amorphous HfO2 with 6.7 OH per nm², reaction Hf(NMe2)4 → HfC8H24N4(H)* (in which the surface's O-H bond parts, with what it took from the surface in brackets; Hf(NMe2)4 = tetrakis(dimethylamido)hafnium) at a full inhibitor layer of trichloro(propyl)silane (bound by Si(nPr)Cl3 + H* → SiC3H7Cl2* + HCl; 2.5 per nm²), 1.19 nm² cell; r²SCAN+rVV10 (remark: one patch of a glass that a learned potential made); transition-state N–H distance (reacting atoms) 1.38 Å; transition-state O–H distance (reacting atoms) 1.17 Å